[r2SCAN] Bi2GeO5 [Cmc21], -2% biaxial strain in the (100) plane: effective mass of electrons = 0.51 m₀
[r2SCAN] Be₂Ge₂P₃Sb [C2]: effective mass of electrons = 0.34 m₀
[r2SCAN+D4] SOBr₂ [P2₁/m]: effective mass of electrons = 2.05 m₀
[HSE06] Na₂TaNbO₆ [R3]: effective mass of electrons = 0.69 m₀
[rVV10] C₁₁H₇N [P2₁], (001)-plane biaxial strain: +1.5%: effective mass of electrons = 3.15 m₀
[PBEsol] ZnNbVO₆ [Cm] (remark: doubtful): effective mass of electrons = 2.33 m₀
[MS2] LiYbTe2 [Fd-3m]: effective mass of electrons = 0.35 m₀
[r2SCAN] Zn₄S₂SeTe [I4̄2m]: effective mass of electrons = 0.17 m₀
[WC] 8H-SiC, (112̄0)-plane biaxial strain: -0.8%: effective mass of electrons = 0.37 m₀; vs lab value: unstrained SiC (α, wurtzite, P63mc): electron mass 0.6 m_e
[PBEsol] KTlI₂ [R3̄m], under 8 GPa: effective mass of electrons = 0.81 m₀
[r2SCAN] NaClF6 [R-3] (remark: doubtful): effective mass of electrons = 2.06 m₀
[PBEsol] Ba₂ZnS₃ [Pnma]: effective mass of electrons = 0.55 m₀
[rVV10] C2CdN2 [P42/mnm]: effective mass of electrons = 0.91 m₀
[rVV10] C₁₆H₄I₄N₄ [P1̄] (remark: doubtful): effective mass of electrons = 3.34 m₀
[SCAN+rVV10] Sr₂Cu₂Cr₂TeS₅ [Pm]: effective mass of electrons = 0.82 m₀
[GLLB-SC] C₆H₁₄Te₅ [C2], under 3 GPa (remark: doubtful): effective mass of electrons = 1.14 m₀
[rev-vdW-DF2] NiPS₃ [C2/m], +3% [100] uniaxial strain, lateral dimensions fixed: effective mass of electrons = 1.29 m₀
[r2SCAN] Mg₂NaAlSe₄ [I4̄2m]: effective mass of electrons = 0.23 m₀
[PBEsol] CsHgN3O6 [R3], -4.5% biaxial strain in the (0001) plane, other dimensions held (remark: doubtful: two programs disagree under PBEsol): effective mass of electrons = 0.54 m₀
[PBEsol] PbZn4S3Se2 [Imm2] (remark: doubtful): effective mass of electrons = 0.57 m₀
[r2SCAN] Ca₅Bi₂O₂ [P4/mmm]: effective mass of electrons = 0.22 m₀
[HSE06+D3(BJ)] C₆H₂Br₂N₂O [P2₁2₁2₁]: effective mass of electrons = 3.64 m₀
[HLE16] Cu₂CdSnSeS₃ [P1]: effective mass of electrons = 0.21 m₀
[HSE06+D3] C₆H₆Ga₂F₂O₄ [P1̄]: effective mass of electrons = 1.24 m₀